Simulation summary

Task: estimate the r2SCAN on HSE06 geometries result for the scandium–titanium complex (ScZr–TiZr) in m-O2Zr (charge 0, spin 1/2, about C1 symmetry, nucleus: Zr with 7 O at 2.04 to 2.26 Å, 2.18 Å from the atom with the most spin) (remark: a lower, rearranged state exists; the isotropic part lacks core polarization; in a test radical the isotropic part was over 25% off the all-electron value).
Answer: axial ⁹¹Zr hyperfine coupling b (A∥ = a + 2b) 0.32 MHz